Computed values

Formula  Space group  Case  Functional  Remark  Surface energy [J/m²]
CdSn4Se5  I4/m  (100) surface, 14.0 Å film  PET-MAD-S 1.6 (machine-learned potential)  -  0.30
Ag1 B1 O4 Zn2 (100)  I-42m, #121  thickness t = 7.1 Å  r2SCAN  -  1.55
MnAu4Ag intermetallic  P4/mmm, #123  (101) facet, thickness t = 9.4 Å  PBEsol  not the ground state  1.43
SrPtH4 (strontium platinum hydride)  Immm, #71  (001) facet, thickness t = 3.5 Å  HSE06  -  0.27
double perovskite LiLa2NbO6 (010)  -  thickness t = 5.8 Å  SevenNet-l3i5+D3(BJ) (machine-learned potential)  -  1.19
Ag8In  I4/mmm  (001) surface, 8.3 Å film  r2SCAN+SOC  doubtful: it includes the strain energy of another functional's geometry  0.99
Hf3AuCu2Zn3 intermetallic  P-62m, #189  (10-10) facet, thickness t = 12.0 Å  optB88-vdW  doubtful: it includes the strain energy of another functional's geometry  2.54
AgTlI2 (silver thallium iodide)  I4/mcm, #140  (100) facet, thickness t = 4.1 Å  r2SCAN  -  0.15
Ag5Al intermetallic  P-62m, #189  (10-10) facet, thickness t = 8.6 Å  EAM (force field)  -  1.09
SrCa2O3 (strontium calcium oxide)  P-3m1, #164  (10-10) facet, thickness t = 12.0 Å  LDA  doubtful: it includes the strain energy of another functional's geometry  1.92
KLiS (potassium lithium sulfide)  P63/mmc, #194  (11-20) facet, thickness t = 4.2 Å  BEEF-vdW  -  0.44
WAg intermetallic  Cmme, #67  (100) facet, thickness t = 6.3 Å  r2SCAN+SOC  -  2.02
MnCoGe (manganese cobalt germanide)  P63/mmc, #194  (10-10) facet, thickness t = 10.4 Å  LDA  doubtful: it includes the strain energy of another functional's geometry  2.52
MgAu2AgAl2 intermetallic  P-3m1, #164  (10-10) facet, thickness t = 3.9 Å  BLYP  doubtful: it includes the strain energy of another functional's geometry  0.67
InNiGe (indium nickel germanide)  F-43m, #216  (110) facet, thickness t = 4.2 Å  HSE06  doubtful: it includes the strain energy of another functional's geometry  0.95
SrMg2O3  Immm  (010) surface, 6.2 Å film  PBEsol  -  1.04
Hf2Se3 (hafnium selenide)  P21/m, #11  (110) facet, thickness t = 12.7 Å  PBEsol  doubtful: the cell's symmetry or starting geometry may have kept it from a lower structure  1.38
Sc3Cu4Si2  P-62m  (10-10) surface, 11.0 Å film  MACE-MPA-0 (machine-learned potential)  -  1.67
YIrPtSi2 (yttrium iridium platinum silicide)  P4/nmm, #129  (100) facet, thickness t = 4.1 Å  HSE12  doubtful: it includes the strain energy of another functional's geometry  1.97
MnNiN2 (manganese nickel nitride)  I-42d, #122  (110) facet, thickness t = 9.0 Å  MS-PBEl  doubtful: it includes the strain energy of another functional's geometry  1.29
At3 K1 Rb2 (11-20)  P-3m1, #164  thickness t = 5.2 Å  rev-vdW-DF2  doubtful: it includes the strain energy of another functional's geometry  0.20
CaNi4Sn6  I-42m  (001) surface, 9.4 Å film  r2SCAN  -  0.50
V-phase Sc2AlSi2 (100)  -  thickness t = 16.4 Å  PBEsol  -  1.65
Y3GaSe2 (yttrium gallium selenide)  Immm, #71  (010) facet, thickness t = 5.7 Å  HSEsol  doubtful: it includes the strain energy of another functional's geometry  0.79
Bi4 S3 Se3 (110)  Pmc21, #26  thickness t = 7.8 Å  PBEsol  -  0.39
La2Cu2O5 (lanthanum copper oxide)  C2/m, #12  (100) facet, thickness t = 6.1 Å  SevenNet-0 (machine-learned potential)  -  0.49
V5MoMn4 intermetallic  P4/mmm, #123  (110) facet, thickness t = 8.1 Å  r2SCAN+rVV10  -  3.52
Ti2Ru intermetallic  Cmcm, #63  (010) facet, thickness t = 13.2 Å  r2SCAN  -  2.56
F1 H1 K2 (10-10)  R-3m, #166  thickness t = 6.7 Å  WC  doubtful: it includes the strain energy of another functional's geometry  0.42
LiNbOsSn intermetallic  F-43m, #216  (110) facet, thickness t = 8.9 Å  HSE06  doubtful: it includes the strain energy of another functional's geometry  2.26
ScAgSe2 (scandium silver selenide)  P212121, #19  (001) facet, thickness t = 13.1 Å  vdW-DF-cx  doubtful: it includes the strain energy of another functional's geometry  0.66
Mg1 Se3 Te1 Zn3 (11-20)  P3m1, #156  thickness t = 8.2 Å  PET-OMAD-S (machine-learned potential)  -  0.31